DFT results

monoclinic hafnium oxide, substitutional Ni on the Hf site, charge +1, spin 1/2, about C1 symmetry, nucleus: O with 3 Hf at 2.04 to 2.17 Å, 2.79 Å from the atom with the most spin / hybrid DFT (HSE06) (remark: a lower, rearranged state exists; the ground state is unsure) / principal ¹⁷O hyperfine value (smallest in size): -0.86 MHz / principal ¹⁷O hyperfine value (middle in size): -1.14 MHz / principal ¹⁷O hyperfine value (largest in size): -18.5 MHz / core-polarization part of the isotropic ¹⁷O hyperfine coupling: 4.75 MHz